When a Si dangling bond (backed by three Si, a centre of the Pb family) near the interface of SiO₂ on pseudomorphic Si₀.₇₅Ge₀.₂₅(110) with the in-plane lattice constant of Si (0.9 Å into the Si0.75Ge0.25 from interface 1, total charge 0, reaction: Si-H → bare Si + H in a nearby bond) is calculated with r2SCAN + transition-state theory with a kT/h prefactor (remark: one path at one site in one model; the same calculation in HSE06 missed its lab check), the log10 of the ZPE-corrected forward rate constant in s⁻¹ at 125 °C is -18.5, the log10 of the ZPE-corrected forward rate constant in s⁻¹ at 400 °C is -5.4, the zero-point-corrected log10 of the reverse reaction rate in s⁻¹ at 125 °C is 3.8 and the zero-point-corrected log10 of the reverse reaction rate in s⁻¹ at 400 °C is 7.7.
When oxygen vacancy near the interface of germanium (001) with GeO₂ (1.9 Å into the amorphous GeO2 from interface 1, total charge 0, reaction: Ge-Ge + H2O → Ge-OH + H-Ge) is calculated with HSE06 + transition-state theory with a kT/h prefactor (remark: one path at one site in one model; may include a change elsewhere in the stack; more than one step, with one saddle converged; not checked against measurements), the log10 of the ZPE-corrected forward rate constant in s⁻¹ at 125 °C is -8.3 and the log10 of the ZPE-corrected forward rate constant in s⁻¹ at 400 °C is 0.6.